Simulation summary

Crystal; Symmetry; Functional; Remark; Heat of formation [eV/atom]; measured
CaAl2Te4; I422; HSE; -; -0.9; -
TiW4; I4/m; HSE; doubtful: it includes the strain energy of another functional's geometry; 0.0; -
Ti6IrNi; Pm-3; RPA@r2SCAN; -; -0.3; -
Ni9GeSb2; P4/mmm; r²SCAN; -; -0.1; -
USb2; P4/nmm; r²SCAN; -; -0.5; formation enthalpy -173.6 kJ/mol, or -0.5997 eV/atom (298.15 K, direct reaction calorimetry)
LaPdSi2; Cmcm; vdW-DF; doubtful: it includes the strain energy of another functional's geometry; -0.7; -
ZnIn4As4S; R3m; GGA-PBEsol; -; -0.3; -
MgZnIn4Se8; R3m; SOGGA; doubtful: it includes the strain energy of another functional's geometry; -0.6; -
Ni2SbPO8; Imm2; GGA-PBEsol; -; -1.3; -
Sr6SiGeO2; P4/mmm; HSE; -; -1.4; -
NbWSe4; Cm; r2SCAN+rVV10; -; -0.8; -
IrPtNi2Al4; I4mm; GGA-PBEsol; -; -0.8; -
Y3C; R-3m; GGA-PBEsol; -; -0.2; -
ZrMoSn2S8; C2/m; PET-MAD-S 1.6 (machine-learned potential); -; -0.8; -
BiGa2FeO6; R3; DFT-LDA; "not the ground state; doubtful: it includes the strain energy of another functional's geometry"; -1.7; -
Ga2B3NSb4; R3m; revTPSS; doubtful: it includes the strain energy of another functional's geometry; 0.5; -
WHfS2Se2; P3m1; LAK; doubtful: it includes the strain energy of another functional's geometry; -1.0; -
Mg2ZrNi4Ge; P4/mmm; HSE; -; -0.3; -
LiLuRhSb; F-43m; HSE; -; -1.0; -
YLuSc2O6; P-3m1; DFT-LDA; doubtful: it includes the strain energy of another functional's geometry; -3.9; -
Zn2AgS4; Fd-3m; GGA-PBEsol; -; -0.1; -
Ag4SiCSe6; Pm; SCAN; -; 0.1; -
Bi4Ge3O12; I4/mmm; rev-vdW-DF2; -; -1.6; -
NbWCN; P3m1; DFT-LDA; doubtful: it includes the strain energy of another functional's geometry; -0.6; -